Crystal; Symmetry; Functional; Shear modulus [GPa]; Young's modulus [GPa]
ordered InTe0.25Se0.75; P3m1, #156; r²SCAN+rVV10; 15; 37
MoIrSi; Pnma; DFT-r2SCAN; 136; 350